r2SCAN predicts that polar orthorhombic (Pca21) ZrO2 with Sn on 12.5% of the cation sites (stress-free, one quasi-random Zr28Sn4O64 cell) (remark: not checked against measurements) has a Hill bulk modulus, B_H of 149 GPa and a Hill-averaged shear modulus of 94 GPa.
r2SCAN+rVV10 predicts that Hf0.5Zr0.5O2:Cr (Pca2₁, 6.25% cation-site substitution, 1.56% of O sites vacant for charge balance) (stress-free, one quasi-random Hf15Zr15Cr2O63 cell) (remark: not checked against measurements) has a Hill bulk modulus, B_H of 208 GPa and a Hill-averaged shear modulus of 105 GPa.
r2SCAN+rVV10 gives cation–anion co-doped tetragonal ZrO2 (P42/nmc) with La on 3.12% of cation sites and Cl on 1.56% of anion sites (stress-free, one quasi-random Zr31LaO63Cl cell) (remark: not checked against measurements; the tetragonal cell is distorted, and is tetragonal only on average) a Hill bulk modulus, B_H of 165 GPa and a Hill-averaged shear modulus of 50 GPa.
PBEsol predicts that orthorhombic Pca2_1 HfO2 with Al and Ce on 12.5% and 6.25% of the cation sites and compensating V_O on 3.12% of the O sites (stress-free, one quasi-random Hf26Al4Ce2O62 cell) (remark: not checked against measurements; uncertain, as one strain is very soft) has a Hill bulk modulus, B_H of 183 GPa and a Hill-averaged shear modulus of 68 GPa.
r2SCAN+rVV10 gives tetragonal (P42/nmc) HfO2 with Si on 9.38% of the cation sites (stress-free, one quasi-random Hf29Si3O64 cell) (remark: not checked against measurements; the tetragonal cell is distorted, and is tetragonal only on average) a Hill bulk modulus, B_H of 213 GPa and a Hill-averaged shear modulus of 45 GPa.
r2SCAN+rVV10 predicts that cerium-doped tetragonal-phase Hf0.5Zr0.5O2 (P42/nmc), doping level 9.38% of cation sites (stress-free, one quasi-random Zr15Hf14Ce3O64 cell) (remark: not checked against measurements) has a Hill bulk modulus, B_H of 196 GPa and a Hill-averaged shear modulus of 71 GPa.
r2SCAN+rVV10 gives Hf0.5Zr0.5O2:Ni (9.38 cat%) in the monoclinic P21/c phase with compensating V_O on 4.69% of sites (stress-free, one quasi-random Zr15Hf14Ni3O61 cell) (remark: not checked against measurements) a Hill bulk modulus, B_H of 197 GPa and a Hill-averaged shear modulus of 86 GPa.
LDA gives polar Pca2₁ Hf0.5Zr0.5O2 with cation-site fractions of 12.5% In and 12.5% Nb (stress-free, one quasi-random Hf12Zr12In4Nb4O64 cell) (remark: not checked against measurements) a Hill bulk modulus, B_H of 211 GPa and a Hill-averaged shear modulus of 106 GPa.
r2SCAN+rVV10 gives monoclinic P21/c Hf0.5Zr0.5O2 co-doped with Al (9.38%) and P (9.38%) on the cation sublattice (stress-free, one quasi-random Hf13Zr13Al3P3O64 cell) (remark: not checked against measurements) a Hill bulk modulus, B_H of 181 GPa and a Hill-averaged shear modulus of 76 GPa.
r2SCAN+rVV10 predicts that monoclinic (P21/c) ZrO2 with La on 6.25% of the cation sites, Y on 6.25% of the cation sites and compensating vacancies on 3.12% of the O sites (stress-free, one quasi-random Zr28La2Y2O62 cell) (remark: not checked against measurements) has a Hill bulk modulus, B_H of 158 GPa and a Hill-averaged shear modulus of 81 GPa.
LDA predicts that polar Pca2₁ HfO2 with cation-site fractions of 12.5% La and 12.5% Ta (stress-free, one quasi-random Hf24La4Ta4O64 cell) (remark: not checked against measurements; uncertain, as one strain is very soft) has a Hill bulk modulus, B_H of 203 GPa and a Hill-averaged shear modulus of 99 GPa.
PBEsol predicts that polar orthorhombic (Pca21) ZrO2 with Y on 12.5% of the cation sites and F on 6.25% of the anion sites (stress-free, one quasi-random Zr28Y4O60F4 cell) (remark: not checked against measurements) has a Hill bulk modulus, B_H of 200 GPa and a Hill-averaged shear modulus of 95 GPa.
HSE06 predicts that polar orthorhombic (Pca21) Hf0.25Zr0.75O2 with Ge on 3.12% of the cation sites (stress-free, one quasi-random Zr24Hf7GeO64 cell) (remark: not checked against measurements) has a Hill bulk modulus, B_H of 197 GPa and a Hill-averaged shear modulus of 102 GPa.
PBEsol predicts that polar Pca2₁ Hf0.5Zr0.5O2 with cation-site fractions of 3.12% Sc and 3.12% Ta (stress-free, one quasi-random Hf15Zr15ScTaO64 cell) (remark: not checked against measurements) has a Hill bulk modulus, B_H of 212 GPa and a Hill-averaged shear modulus of 108 GPa.
r2SCAN+rVV10 predicts that HfO2:Lu (Pca2₁, 6.25% cation-site substitution, 1.56% of O sites vacant for charge balance) (stress-free, one quasi-random Hf30Lu2O63 cell) (remark: not checked against measurements) has a Hill bulk modulus, B_H of 223 GPa and a Hill-averaged shear modulus of 112 GPa.
LDA predicts that ZrO2:Bi (Pca2₁, 12.5% cation-site substitution, 3.12% of O sites vacant for charge balance) (stress-free, one quasi-random Zr28Bi4O62 cell) (remark: not checked against measurements; uncertain, as one strain is very soft) has a Hill bulk modulus, B_H of 189 GPa and a Hill-averaged shear modulus of 84 GPa.